Relaxed structures from a DFT study of Pb in place of Ba at the 180° domain wall on (100) in tetragonal BaTiO3

They can include metastable forms and reference structures, such as a clean host or a free molecule. Learned potentials proposed many of the starting structures, and made any amorphous part.

The defect with the wall at one place (Ba35O108PbTi36), relaxed in r2SCAN+rVV10:
180
Lattice="8.3186 0 0 0 7.8106 0 -0.0004 0 35.1627" pbc="T T T"
Ba 4.145 0.02 0.004
Ba 8.306 0.02 0.004
O 2.066 1.971 0.003
O 6.225 1.971 0.004
Ba 4.145 3.925 0.004
Ba 8.306 3.925 0.004
O 2.066 5.877 0.003
O 6.225 5.877 0.004
O 2.116 0.019 1.956
O 6.276 0.019 1.957
O 0.103 1.972 1.963
Ti 1.934 1.973 1.963
O 4.264 1.972 1.963
Ti 6.094 1.972 1.96
O 2.116 3.924 1.956
O 6.276 3.924 1.958
O 0.103 5.877 1.963
Ti 1.934 5.878 1.962
O 4.264 5.877 1.963
Ti 6.094 5.878 1.96
Ba 4.087 0.019 3.914
Ba 8.249 0.019 3.915
O 2.113 1.972 3.913
O 6.272 1.971 3.916
Ba 4.087 3.924 3.914
Ba 8.249 3.925 3.915
O 2.113 5.877 3.913
O 6.273 5.877 3.916
O 2.11 0.02 5.866
O 6.27 0.019 5.87
O 0.103 1.972 5.869
Ti 1.929 1.971 5.872
O 4.265 1.972 5.868
Ti 6.089 1.972 5.866
O 2.11 3.925 5.867
O 6.27 3.924 5.869
O 0.103 5.877 5.869
Ti 1.929 5.877 5.872
O 4.265 5.877 5.869
Ti 6.089 5.877 5.866
Ba 4.086 0.019 7.822
Ba 8.249 0.019 7.824
O 2.114 1.973 7.82
O 6.272 1.972 7.825
Ba 4.085 3.925 7.822
Ba 8.249 3.924 7.823
O 2.114 5.878 7.82
O 6.272 5.875 7.825
O 2.111 0.021 9.773
O 6.269 0.018 9.777
O 0.103 1.972 9.775
Ti 1.928 1.97 9.783
O 4.265 1.972 9.778
Ti 6.09 1.974 9.77
O 2.11 3.926 9.773
O 6.271 3.923 9.782
O 0.103 5.876 9.775
Ti 1.928 5.876 9.783
O 4.265 5.876 9.778
Ti 6.09 5.878 9.769
Ba 4.085 0.019 11.726
Ba 8.252 0.018 11.734
O 2.106 1.973 11.727
O 6.279 1.967 11.732
Ba 4.073 3.924 11.733
Ba 8.259 3.924 11.729
O 2.106 5.88 11.727
O 6.28 5.879 11.733
O 2.136 0.021 13.662
O 6.3 0.019 13.704
O 0.093 1.958 13.69
Ti 1.911 1.951 13.701
O 4.28 1.971 13.68
Ti 6.1 1.976 13.667
O 2.094 3.927 13.677
O 6.277 3.924 13.691
O 0.093 5.892 13.691
Ti 1.911 5.892 13.701
O 4.28 5.878 13.679
Ti 6.099 5.868 13.666
Ba 4.076 0.018 15.627
Pb 8.001 0.015 15.628
O 6.308 1.942 15.627
O 2.143 1.99 15.627
Ba 4.084 3.923 15.627
Ba 8.255 3.922 15.626
O 2.143 5.864 15.627
O 6.309 5.907 15.627
O 2.136 0.022 17.593
O 6.3 0.019 17.55
Ti 1.911 1.949 17.553
O 0.093 1.957 17.563
O 4.281 1.971 17.574
Ti 6.099 1.978 17.587
O 2.094 3.927 17.578
O 6.278 3.924 17.562
O 0.093 5.892 17.562
Ti 1.911 5.89 17.552
O 4.281 5.877 17.574
Ti 6.099 5.869 17.588
Ba 4.086 0.019 19.528
Ba 8.254 0.018 19.52
O 2.106 1.973 19.527
O 6.279 1.968 19.521
Ba 4.074 3.924 19.521
Ba 8.26 3.923 19.525
O 2.106 5.879 19.528
O 6.28 5.88 19.521
O 2.118 0.02 21.486
O 6.276 0.019 21.48
O 0.102 1.972 21.477
Ti 1.933 1.971 21.471
O 4.266 1.973 21.474
Ti 6.096 1.973 21.485
O 2.116 3.925 21.485
O 6.277 3.924 21.477
O 0.102 5.876 21.477
Ti 1.933 5.877 21.471
O 4.266 5.876 21.474
Ti 6.096 5.877 21.485
Ba 4.144 0.02 23.435
Ba 8.307 0.02 23.436
O 2.066 1.972 23.439
O 6.225 1.972 23.433
Ba 4.143 3.925 23.435
Ba 8.307 3.925 23.437
O 2.066 5.877 23.439
O 6.225 5.875 23.433
O 2.015 0.018 25.391
O 6.174 0.018 25.386
Ti 2.198 1.973 25.389
O 4.029 1.972 25.395
Ti 6.356 1.974 25.396
O 8.186 1.972 25.395
O 2.015 3.924 25.391
O 6.174 3.924 25.387
Ti 2.198 5.879 25.389
O 4.029 5.877 25.395
Ti 6.356 5.879 25.396
O 8.186 5.877 25.395
Ba 0.044 0.02 27.347
Ba 4.201 0.02 27.346
O 2.019 1.971 27.349
O 6.178 1.97 27.345
Ba 0.044 3.925 27.347
Ba 4.201 3.925 27.346
O 2.019 5.876 27.349
O 6.178 5.876 27.345
O 2.021 0.018 29.302
O 6.18 0.018 29.3
Ti 2.203 1.974 29.3
O 4.028 1.972 29.301
Ti 6.361 1.974 29.303
O 8.185 1.972 29.301
O 2.021 3.924 29.302
O 6.18 3.923 29.3
Ti 2.203 5.879 29.3
O 4.028 5.877 29.301
Ti 6.361 5.879 29.303
O 8.185 5.877 29.301
Ba 0.044 0.02 31.256
Ba 4.201 0.02 31.256
O 2.018 1.971 31.256
O 6.178 1.971 31.255
Ba 0.044 3.925 31.256
Ba 4.201 3.925 31.256
O 2.018 5.876 31.256
O 6.178 5.876 31.255
O 2.015 0.018 33.213
O 6.174 0.018 33.213
Ti 2.197 1.973 33.21
O 4.028 1.972 33.207
Ti 6.356 1.973 33.21
O 8.186 1.972 33.207
O 2.015 3.924 33.213
O 6.174 3.924 33.213
Ti 2.197 5.879 33.21
O 4.028 5.877 33.207
Ti 6.356 5.879 33.21
O 8.186 5.877 33.207
